{"compound": "amorphous InGaZnO4 of low density (4.75 g/cm³)", "system": "Zn atom (bonded to 4 O; to 5 O without the defect; 1.85 Å from the defect) at an O vacancy (charge 0; the missing O was bonded to 2 In, 1 Ga and 1 Zn; nearest metals Zn at 1.8 Å, Ga at 1.9 Å, In at 2.6 Å, In at 2.6 Å and Ga at 3.3 Å)", "method": "HSE06 on r2SCAN geometries", "remark": "such values missed their lab check; a learned potential made the glass", "⁶⁷Zn quadrupolar coupling constant C_Q [MHz]": 16.6}